First-principles data

When orthorhombic Ta$_{3}$O$_{8}$ (space group Pmma, No. 51) is calculated with RPBE//rev-vdW-DF2 (remark: not checked against measurements; open d shells are described poorly without a U), the harmonic enthalpy of formation at 298 K (from solid Ta and O2 gas at 1 bar) is -2.477 eV/atom.
We ran r²SCAN+rVV10//rev-vdW-DF2 on triclinic Ti$_{5}$O$_{9}$ (space group P-1, No. 2) (remark: not checked against measurements; its phonons are doubtful; open d shells are described poorly without a U; a lower electronic state may exist) and found that its harmonic enthalpy of formation at 298 K (from solid Ti and O2 gas at 1 bar) is -3.334 eV/atom.
When Ta5N6 (space group P63/mcm) is calculated with RPBE//rev-vdW-DF2 (remark: not checked against measurements), the harmonic enthalpy of formation at 298 K (from solid Ta and N2 gas at 1 bar) is -0.929 eV/atom.
When trigonal molybdenum tetrachloride (space group P-31m, No. 162) is calculated with RPBE//rev-vdW-DF2 (remark: not checked against measurements; has imaginary modes; open d shells are described poorly without a U), the harmonic enthalpy of formation at 298 K (from solid Mo and Cl2 gas at 1 bar) is -0.698 eV/atom.